Calculated properties

1. orthorhombic Ni2PtAgCu4 (#25): r²SCAN transverse speed of sound in a polycrystal 2.316 km/s, elastic Debye temperature 334.6 K
2. tetragonal Li2HgSiSe4 (#121), neutral vacant Li site, calculated in a cell of 32 atoms: r²SCAN mean outward shift of the defect site's first shell of neighbours -0.127 Å, largest shift of a host atom 0.139 Å
3. tetragonal ordered Cd0.875Zn0.125O (#123), In dopant on a Cd site (site 3 of 4), 1 of 14 replaced: r²SCAN lattice constant a 4.689 Å, lattice constant c 9.378 Å, mean distance from the doped site to its 6 nearest neighbours 2.221 Å, change in volume per atom 0.567 %
4. Sr4Te3 (R-3m): PET-OMat-S (machine-learned potential) shear modulus (Hill average) 11.52 GPa, Young's modulus (Hill average) 29.65 GPa, elastic constant C11 39.33 GPa, elastic constant C12 14.59 GPa, elastic constant C13 15.87 GPa, elastic constant C33 36.97 GPa
5. (010) α-osmium tetraphosphide surface, 4.7 Å thick layer: HSE06 calculated band gap 0.83 eV; vs measured: bulk OsP4 (r, CdP4 type, P21/c): band gap 0.4 eV (powder, 300 to 500 K, thermal gap, twice the resistivity activation energy, resistivity vs temperature)
6. chalcopyrite ZnSnAs2 (I-42d), Mo substituting for Sn, 1 in 8: GGA-PBEsol substitution energy 2.06 eV
7. PbHg4Se5 (Imm2), (100) surface, 4.4 Å film: HSE06 mean distance to the nearest neighbour 2.606 Å, distance between the film's outermost nuclei 3.129 Å, shortest distance between two atoms 2.569 Å
8. orthorhombic LuPd2Si (#62): HSE06 density of states within about 0.4 eV of the Fermi level 0.281 states/eV per atom
9. monoclinic Hf3TiS2Se6 (#12), nanosheet, thickness of 2 layers: HSE06+D3 cleavage energy 0.25 J/m2
10. orthorhombic Cu2MnSiS4 (#31), neutral vacant Mn site, calculated in a cell of 32 atoms: GGA-PBEsol calculated widest gap near the Fermi level 0.465 eV, calculated gap between filled and empty levels 0.000 eV
11. tetragonal Ti2AlSn (#123), neutral Xe interstitial, 32-atom supercell, referenced to the pure elements: r²SCAN defect formation energy 9.33 eV
12. (010) monoclinic barium metatantalate surface (#12), 7.8 Å thick layer: LDA ionization energy 6.28 eV
13. BaSrMgPd (R3m), (11-20) surface, 9.1 Å film: r2SCAN+SOC density of states within about 0.2 eV of the Fermi level 0.638 states/eV per atom
14. MgIrRhAl (F-43m), neutral Mg vacancy, 32-atom cell, from the pure elements: PET-MAD-S 1.6 (machine-learned potential) defect formation energy 3.01 eV
15. (100) tetragonal Ag2ZnSiO4 surface (#82), 12.4 Å thick layer: r²SCAN electron affinity 5.46 eV
16. RhNi2Al3 (P4/mmm), (101) surface, 13.8 Å film: GGA-PBEsol density of states within about 0.2 eV of the Fermi level 0.449 states/eV per atom
17. (101) tetragonal CaLa2O2 surface (#139), 12.0 Å thick layer: LDA calculated band gap 0.00 eV
18. tetragonal SrCu4As2 (#136), Mg dopant on a Cu site, 1 of 16 replaced: r²SCAN substitution energy -0.62 eV
19. Ru5Al6 (C2/m), Ni substituting for Al (13-fold site), 1 in 18: r²SCAN substitution energy 2.05 eV
20. trigonal copper gallium telluride (#156): r²SCAN lattice constant a 4.265 Å, lattice constant c 7.002 Å, density 5.849 g/cm³, mean distance to the nearest neighbour 2.568 Å, shortest distance between two atoms 2.540 Å; vs measured: CuGaTe2 (chalcopyrite, I-42d): density 5.99 g/cm³
21. (110) tetragonal Ti2NbCo surface (#123), 8.5 Å thick layer: r²SCAN surface energy 2.07 J/m2
22. trigonal Sc3Sb2S (#164), neutral vacant Sb site, 24-atom supercell, referenced to the pure elements: LDA (remark: doubtful: it includes the strain energy of another functional's geometry) defect formation energy 3.14 eV
23. CoPt3Ni2 (Cmmm): GGA-PBEsol density of states within about 0.4 eV of the Fermi level 1.326 states/eV per atom, spin polarisation near the Fermi level -36.67 %, shear modulus (Hill average) 114.2 GPa, Young's modulus (Hill average) 297.8 GPa, largest spin moment on one atom 1.927 μB, Poisson's ratio (Hill average) 0.304
24. orthorhombic Mn4Co6SiGe (#38): SevenNet-l3i5 (machine-learned potential) highest zone-centre vibration of the computed cell 353.2 cm⁻¹, energy of mixing from Mn2Co3Si and Mn2Co3Ge in the Cmmm structure 6.318 meV/atom